Calculated properties

Within PBEsol, Si on Ta's site at the ⟨100⟩ edge dislocation in Ta (Im-3m) (Burgers vector ⟨100⟩, line along ⟨011⟩, glide plane (011), one defect per 9.3 Å of line) is found to have a nearest-neighbor distance of Si at the dislocation core of 2.60 angstrom, a Löwdin charge on Si at the dislocation core of -0.25 e, a distance r from the core center, most stable site of 1.3 angstrom and a ΔV/V (Voronoi) of its most favorable site in the clean core of -9.6 %.